DFT results

* Al₂NP (space group Pmn2₁): r2SCAN (remark: doubtful) hole mass (harmonic mean over directions) 0.411 m_e
* NaAgCdSiO₄ (space group I-4): SevenNet-l3i5 (machine-learned potential) bulk modulus 84 GPa
* Ti₂V₃C₄ (space group C2/m), at 8 GPa: HSE06 computed band gap 0.0 eV
* Cs₂Sb₂SeTe₃ (space group P1): r2SCAN+D4 mean electronic relative permittivity 5.905, long-wavelength refractive index (mean over directions) 2.430
* Mg₄ZnO₅ (space group R-3m), under biaxial strain of +1.6% in the (0001) plane: PBEsol lowest optical phonon at the zone centre (negative if imaginary) 108.0 cm⁻¹, mean lattice thermal conductivity at 300 K 10.41 W/(m K), lattice thermal conductivity across the c axis at 300 K 12.46 W/(m K), lattice thermal conductivity along the c axis at 300 K 6.311 W/(m K), mean lattice thermal conductivity at 300 K with a single isotope of each element 10.79 W/(m K)
* W₂Mo₃ (space group I4/mmm): LDA computed band gap 0.0 eV
* Cd₂MgCaSe₄ (space group P2/m): M06-SX computed smallest direct gap 1.873 eV
* ZrHfRu2 (space group P4/mmm): optB88-vdW formation energy -0.8 eV per atom
* Ti₃Pd (space group Cmcm): r2SCAN density of states within about 0.2 eV of the Fermi level 1.137 states/eV per atom
* YLuInF₇ (space group Amm2), in the LuScInF₇ lattice: r2SCAN lowest optical phonon at the zone centre (negative if imaginary) -87.46 cm⁻¹, mean electronic relative permittivity 2.670, long-wavelength refractive index (mean over directions) 1.634
* Ag8CuNi (space group Cmmm), +3% biaxial strain in the (001) plane: HSE06 computed band gap 0.0 eV
* GeSiC3 (space group R-3m): rVV10 (remark: without LO-TO splitting) highest zone-center phonon 1147 cm⁻¹